First-principles data

| Compound | Space group | Case | Functional | Remark | Result |
|---|---|---|---|---|---|
| rocksalt TiC(001) surface | - | 6.4 Å film | LDA | - | electronic DOS in a window of about ±0.2 eV centered on the Fermi energy 0.201 states/eV per atom |
| hexagonal ZnAg3(0001) surface | P63/mmc | 11.6 Å film | LDA | doubtful | electronic DOS in a window of about ±0.2 eV centered on the Fermi energy 0.364 states/eV per atom |
| hexagonal MoN | P63/mmc | - | PBE | - | electronic DOS in a window of about ±0.2 eV centered on the Fermi energy 0.398 states/eV per atom |
| orthorhombic PtGe2 | Pnnm | - | vdW-DF-cx | - | electronic DOS in a window of about ±0.2 eV centered on the Fermi energy 0.353 states/eV per atom |
| rhombohedral ordered In0.5Ga0.5As0.5Sb0.5 | R3m | - | WC | - | electronic DOS in a window of about ±0.2 eV centered on the Fermi energy 0.092 states/eV per atom |
| tetragonal PtCu2(100) surface | I4/mmm | 4.1 Å film | PBEsol | doubtful: the cell's symmetry or starting geometry may have kept it from a lower structure | electronic DOS in a window of about ±0.2 eV centered on the Fermi energy 0.757 states/eV per atom |
| LaTh3Zn2 | Fmm2 | (110) surface, 9.7 Å film | PBEsol | - | electronic DOS in a window of about ±0.2 eV centered on the Fermi energy 1.213 states/eV per atom |
| rhombohedral RhPt(11-20) surface | R-3m | 6.8 Å film | PBEsol | - | electronic DOS in a window of about ±0.2 eV centered on the Fermi energy 1.877 states/eV per atom |
| hcp Cd(0001) surface | P63/mmc | 5.6 Å film | PBEsol+SOC | - | electronic DOS in a window of about ±0.2 eV centered on the Fermi energy 0.320 states/eV per atom |
| WRuO4 | - | (100) film, about 10 Å thick ({110} on the underlying tetragonal axes), with S for the outermost O | r²SCAN+rVV10 | - | electronic DOS in a window of about ±0.2 eV centered on the Fermi energy 0.223 states/eV per atom; near-EF spin polarization -9.46 %; max. atomic spin moment ms 0.546 μ_B |
| AlTaCSi | R3m | (11-20) surface, 9.2 Å film | r²SCAN | - | electronic DOS in a window of about ±0.2 eV centered on the Fermi energy 0.303 states/eV per atom |
| MoRu | P-6m2 | (11-20) surface, 9.6 Å film | PBE | - | electronic DOS in a window of about ±0.2 eV centered on the Fermi energy 1.023 states/eV per atom |